First-principles data

| Crystal | Symmetry | Method | Magnetic moment per atom [μB/atom] |
|---|---|---|---|
| Gd5C6Cl3 | C2/m | DFT (r2SCAN) | 0.0 |